DFT results

Y5Ru4Ni(101) slab [P4/mmm], 9.9 Å thick by LDA → work function 3.0 eV
Fe4CoPtNi2 [Pmm2] by vdW-DF → density of states within about 0.4 eV of the Fermi level 0.905 states/eV per atom, spin polarisation near the Fermi level -52.43 %, largest spin moment on one atom 2.775 μB